First-principles data

conversion of adsorbed Ru(acac)2(CO)<sub>2</sub> into adsorbed Ru(CH<sub>3</sub>C(O)CHC(CH<sub>2</sub>)O)(acac)(CO)<sub>2</sub> plus adsorbed H on Ru(0001) covered beforehand with 15.7 Zn per nm², 1.59 nm² cell, acac: acetylacetonate / rev-vdW-DF2 (remark: this method missed its lab check on clean surfaces' barriers) / activation barrier from the adsorbed reactant: 1.59 eV / energy of the transition state relative to the gas-phase reactant: 1.09 eV
decomposition of adsorbed Ir(Me-amd)(CO)<sub>2</sub> into Ir(CH<sub>3</sub>NC(CH<sub>3</sub>)NCH<sub>2</sub>)(CO)<sub>2</sub>* plus H* on iridium ((111) facet) preloaded with 11.2 Al per square nanometre, 1.61 nm² cell, Me-amd: N,N'-dimethylacetamidinate / RPBE//rev-vdW-DF2 (remark: the surface itself rearranges; an adsorbed state may be short-lived; the barrier may be far too high, as the path may not begin at the reactant's lowest pose; the search may have missed a lower arrangement of the layer; only an estimate, as no saddle converged) / activation barrier from the adsorbed reactant: 1.44 eV